According to r2SCAN meta-GGA, GaAl2P2As (space group I-4m2) ((001) plane strained biaxially by +1.5%) has an elastic strain energy of 3.853 meV/atom and an average in-plane normal stress (+ tensile, − compressive) of 1.949 GPa.